Calculated properties

MnPtAgGa (#216) / PBEsol / theoretical band gap: 0.00 eV
ordered Ge0.25Si0.75O2 (#149) / HSE06@PBE / theoretical band gap: 6.52 eV
PbCaSn2O6 (#123) / PBEsol / theoretical band gap: 1.50 eV
ScAl3O6 (P-3m1), -3% biaxial strain in the (0001) plane, other dimensions held / PBE / theoretical band gap: 4.11 eV
In6GaAlN8 (P3m1) / PBE / theoretical band gap: 0.37 eV
Ge2SiC (#160), at 9 GPa / GFN1-xTB (tight binding) / theoretical band gap: 0.00 eV
Bi2Sb2S3Se3 (#160), at 4 GPa / PBE+D3(BJ) (remark: doubtful: the gap is so narrow that the bands may be crossed or inverted) / theoretical band gap: 0.13 eV
ordered Hf0.2Ti0.8N (#87), -4.5% biaxial strain in the (100) plane, other dimensions held / PBEsol / theoretical band gap: 0.00 eV